Computed values

harmonic transition-state theory on rev-vdW-DF2 gives the reaction Ru(chd)(CO)2* → Ru(chd)(CO)* + CO* on Ru(10-15) (chd: 1,3-cyclohexadiene) (remark: this method missed its lab check on barriers; an adsorbate's ring lies on the surface, and has nearly left its metal) a log10 of the backward rate constant in site⁻¹ s⁻¹ at 300 °C and unit coverages of 10.8.
harmonic transition-state theory on optB88-vdW//rev-vdW-DF2 gives the reaction MoO(acac)2(OH)* + H* → MoO(acac)2* + H2O* on Mo(111) (acac: acetylacetonate) (remark: the same calculation in rev-vdW-DF2 missed its lab check on barriers; the barrier may be far too high, as the path may not begin at the reactant's lowest pose; only an estimate, as no saddle converged) a log10 of the backward rate constant in site⁻¹ s⁻¹ at 300 °C and unit coverages of -1.3.
harmonic transition-state theory on rev-vdW-DF2 predicts that the reaction Ir(C2H4)2(Cp)* + H* → Ir(C2H4)2* + CpH* on Ir(100) (remark: this method missed its lab check on barriers; a bond is so stretched that an adsorbate may be little more than its pieces; only an estimate, as no saddle converged) has a log10 of the backward rate constant in site⁻¹ s⁻¹ at 300 °C and unit coverages of -19.4.